diffusion of the pair of substitutional Ta and a vacancy on Si sites along the (114)[1-10] symmetric tilt grain boundary in C11b MoSi2 | RPBE (remark: not checked against measurements; may be too low, as the bulk's cell is small) | segregation energy referenced to the identical defect in bulk MoSi2 (negative values favor segregation): -3.69 eV